Simulation summary

gas-phase dissociative ionization e⁻ + AlMe(PH3) → Al(PH3)⁺ + CH3 + 2 e⁻
functional: PBE0-D3(BJ)//ωB97X-D3(BJ)
remark: not checked against measurements
reaction threshold energy from thermochemistry at 0 K: 8.20 eV

clean Cu(111), C atom (bonded to 2 H, O and C; one of 2 alike) of intact adsorbed ethylene glycol, coverage 1.14 per nm²
functional: r²SCAN ΔSCF on r²SCAN+rVV10 geometries
carbon 1s electron binding energy below the Fermi level after calibration against a single experimental peak: 286.15 eV

amorphous InGaZnO4 (cooled at 270 K/ps), Zn atom (neighbours O at 1.99, 2.00 and 2.17 Å; H at 1.73 Å; nearest metal Zn at 2.72 Å; 1.73 Å from the defect) at an O vacancy holding one H (charge -1; as H on metal; the missing O was bonded to 2 In and 2 Zn; nearest metals Zn at 1.8 Å, In at 2.1 Å, Zn at 2.1 Å, In at 2.4 Å and Ga at 3.3 Å)
functional: HSE06 on r²SCAN geometries
remark: such values missed their lab check; a learned potential made the glass; it may ionize in a larger cell; metals trap two of the electrons, and in HSE06 such forms are almost never as stable as charge +1
⁶⁷Zn quadrupolar coupling constant C_Q: 18.8 MHz
electric-field-gradient (EFG) asymmetry η: 0.64

interstitial Cu at the Σ19 (331)[1-10] symmetric tilt grain boundary in diamond-cubic Si, charge 0, one solute atom per 0.97 nm²
functional: r²SCAN
remark: not checked against measurements
min E_seg vs. interstitial solute in bulk Si (E_seg < 0: segregation favored): -0.32 eV

dissociation of adsorbed NH2N into adsorbed NHN and H on W(110)
functional: rev-vdW-DF2
remark: not checked against measurements
ΔE_rxn (species adsorbed separately): -0.64 eV

the gas-phase reaction Si(CH3)3(OCH3) + cyclo[CH2SiH2CH2SiH2] → Si(CH3)3(CH2SiH2CH2SiH2OCH3), second reactant: a molecular model of a carbosilane ring of two Si; surface modeled: a low-k organosilicate
functional: ωB97X-D3(BJ)
entropy of activation at 298 K with respect to the free reactants (singlet channel, 1 bar standard state): -204.9 J/(mol K)
ΔZPE‡ (singlet, relative to separated reactants): 10.6 kJ mol⁻¹

isolated slab with 6 metal-atom layers built from bulk ferroelectric Pca21 Hf0.5Zr0.5O2 in the (001) orientation, polar axis c, Hf and Zr in alternate planes, 1×2 cell, with 3 × (OH⁻ added on the positive face and H⁺ added on the negative face) per 53 Å² cell
functional: r²SCAN on r²SCAN+rVV10 geometries
remark: not checked against measurements; sensitive to the arrangement of H
vacuum level difference between the polar faces (positive minus negative): 0.65 eV

SiHN(C(CH3)(NCH3))(CH3)* → SiN(C(CH3)(NCH3))(CH3)* + H* on the Ru/Si-terminated (110) surface of CsCl-type RuSi
functional: harmonic transition-state theory on r²SCAN+rVV10//rev-vdW-DF2
remark: the same calculation in rev-vdW-DF2 missed its lab check on barriers
log10(kf/s⁻¹) at 200 °C: -1.3
log10(kf/s⁻¹) at 300 °C: 1.0
log10(kf/s⁻¹) at 400 °C: 2.5
log10 of the backward rate constant in site⁻¹ s⁻¹ at 300 °C and unit coverages: 3.3